DFT-PBEsol gives substitutional Zr on the Ga site (Zr_Ga) in monoclinic gallium sesquioxide (defect with net charge +1 on a six-coordinate (octahedral) Ga site) an interatomic distance r between Zr and its 5th–6th closest O atoms of 2.18 angstrom and a radial spring constant between zirconium and the 5th to 6th closest oxygen atoms of 3.4 eV/Å². rev-vdW-DF2 predicts that an adatom of O on free-standing monolayer WS2 (2H) under 2% biaxial compression has a preferred charge state when the Fermi level lies at the middle of the band gap of 0.00 e. ωB97M-V//ωB97X-D3(BJ) gives CoH2F → CoHF + H (gas phase) (remark: not checked against measurements; a ground state's spin is unsure; a species has a lower, rearranged form) a 0 K bond dissociation energy of 0.70 eV. ωB97M-V//ωB97X-D3(BJ) gives gaseous MoH(CO)3⁻ (anion of: tricarbonylhydridomolybdenum) a 2S+1 (ground state) of 1. r²SCAN with semicore states gives an O atom (bonded to 2 Ga and 1 Zn at 1.83 to 1.98 Å) (the higher in coupling of 2 such) in amorphous Ga-Zn-O with Ga:Zn = 1:1 (quenched structure 1, no defects) (remark: such values missed their lab check; a learned potential made the glass) a C_Q(¹⁷O) of 5.77 MHz. rev-vdW-DF2//r²SCAN+rVV10 gives the reaction O-H* + Hf(NEtMe)4 → O-Hf(NEtMe)3* + HNEtMe (Hf(NEtMe)4 = tetrakis(ethylmethylamido)hafnium) at a full inhibitor layer of aniline (bound by aniline + OH* → C6H6N* + H2O; 4.2 per nm²), less one molecule per cell, on amorphous HfO2 with 6.7 OH/nm² (in-plane cell area 1.19 nm²) (remark: not checked against measurements; a surface atom is drawn up, over an unknown barrier; one patch of a glass that a learned potential made) an energy change of reaction from isolated reactants to adsorbed products of -0.26 eV and a reaction energy from the separated reactants to the separated products of 0.55 eV. DFT-r2SCAN gives an O atom (bonded to 2 In, 1 Ga and 1 Zn; to 1 In, 1 Ga and 1 Zn without the defect; 2.40 Å from the defect) at an O vacancy (charge 0; the missing O was bonded to 1 In and 3 Ga; nearest metals Ga at 1.4 Å, Ga at 1.5 Å, Ga at 2.4 Å, In at 2.4 Å and Ga at 3.2 Å) in amorphous 1:3:2 indium-gallium-zinc oxide (remark: not checked against measurements; a learned potential made the glass; with the core hole its sign may differ) an initial-state O 1s core-level binding energy shift relative to the O average in the defect-free film of 0.16 eV and a ΔEB(O 1s, initial state) with respect to the same site in the defect-free cell of 0.42 eV. RPBE predicts that PH3 on the bare rhodium (111) surface (adsorbed without dissociation, 1.01/nm²) (remark: at best metastable, as a reacted form is lower in r2SCAN+rVV10) has a shortest adsorbate–surface P–Rh distance of 2.23 angstrom. ωB97M-V/SMD//B3LYP-D4 predicts that the aqueous cleavage of the Ge-Ge bond of Ge(OH)3-GeH3 (a cluster model of germanium) by HF2⁻ (3 further explicit waters, etchant at 1 mol/L, associative path) (remark: this method missed its lab check; ωB97M-V's barriers for Ge and SiGe are far above those from measured etch rates) has a ΔG‡ at 25 °C (maximum rise in G from the reactants or any prior minimum) of 135.5 kJ/mol, a log₁₀(k_TST/s⁻¹) per bond (25 °C, [etchant] = 1 M) of -10.9 and a log10 k_Eyring (second order, per bond, k in L mol⁻¹ s⁻¹, dilute limit, 25 °C) of -10.9. rev-vdW-DF2 predicts that Al(CH3CH(CH2)CH3)2(N(CH3)2) adsorbed on Al-terminated Al3Ta(110) (remark: this method missed its lab check on binding energies) has a Gibbs adsorption energy within the harmonic approximation at 200 °C and 10 Pa of -0.53 eV, a Gibbs adsorption energy within the harmonic approximation at 300 °C and 10 Pa of -0.20 eV and a Gibbs adsorption energy within the harmonic approximation at 400 °C and 10 Pa of 0.12 eV. LAK + Landauer transport gives nickel at a Σ3 (112)[1-10] symmetrical tilt grain boundary in face-centered cubic copper (on Cu sites, solute coverage 6.39 atoms/nm²) (remark: the same calculation in r2SCAN missed its lab check on pure metals' clean boundaries; the solute hardly binds there; the solute's site lies off the boundary plane; may not be converged) an excess specific resistance relative to the clean boundary of 0.085 fΩ m², an area-specific resistance of 0.194 fΩ m², a mean electron reflectance of 17.9 % and a Landauer–Büttiker conductance per unit area of 0.9238 ×10¹⁵ S/m². PW6B95-D3(BJ)//ωB97X-D3(BJ) gives the reactant complex of the gas-phase abstraction Ni(EtCp)2 + H → Ni(cyclo[C(CH2CH2)CHCHCHCH])(EtCp) + H2 (doublet state) (remark: not checked against measurements) a relative enthalpy at 298 K (vs. separated reactants) of -73.9 kJ/mol. ωB97M-V//ωB97X-D3(BJ) gives gaseous TiOI (name: iodooxotitanium) (remark: not checked against measurements; not a one-electron transition, so may not be a spectrum's first strong band; probably a little low, as the bonds to iodine come out too short) a vertical electron affinity of 1.38 eV. PBE0-D3(BJ)//ωB97X-D3(BJ) gives the gas-phase ion-pair formation e⁻ + InHEt2 → InHEt⁺ + C2H5⁻ + e⁻ (remark: not checked against measurements) a thermochemical onset at 0 K of 8.84 eV. LC-ωPBE-D3(BJ)/SMD//B3LYP-D4 predicts that HF-induced Si–Br bond rupture in SiH3-Br in aqueous media (3 additional explicit water molecules, 1 M etchant, associative mechanism) (remark: this method missed its lab check) has a ΔG‡ at 25 °C (maximum rise in G from the reactants or any prior minimum) of 27.0 kJ/mol and a log₁₀(k_TST/s⁻¹) per bond (25 °C, [etchant] = 1 M) of 8.1. HISS predicts that interstitial O in amorphous In-Zn oxide (In:Zn = 2:1) (at a site where it rests at charge 0 as a peroxide ion, with O bonded to In at 2.20 Å, In at 2.26 Å, and O bonded to In at 2.18 Å, In at 2.26 Å, In at 2.31 Å, Fermi level at the conduction band minimum, against ½O2) (remark: a learned potential made the glass; not checked against measurements, and a related check on crystals missed; one site in one model) has an energy of formation for charge state 0 of 0.47 eV and an energy of formation for charge state -2 of -0.86 eV.